Formula & Symmetry & System & Method & Result \\
\hline
Pd8In & I4/mmm & (110) surface, 17.6 Å film & PBEsol & electron work function 5.13 eV \\
Tl2MoO4 & C2, #5 & W_Mo, 1-in-4 replacement & r2SCAN+rVV10 & substitution energy -0.57 eV \\